Simulation summary

Q: What does harmonic transition-state theory on r²SCAN+rVV10//rev-vdW-DF2 give for the conversion of surface-bound NH3 to surface-bound NH2 and one H adatom on Ir(211) with acac preadsorbed at an areal density of 1.6 nm⁻² (1.82 nm² cell, acac: acetylacetonate) (remark: the same calculation in rev-vdW-DF2 missed its lab check on clean surfaces' barriers; the layer has a lower arrangement that the search missed; counts from the reactant's rearranged layer; the search may have missed a lower arrangement of the layer)?
A: The common logarithm of the rate constant of the back reaction in s⁻¹ per site, at 300 °C and unit coverages is -1.1.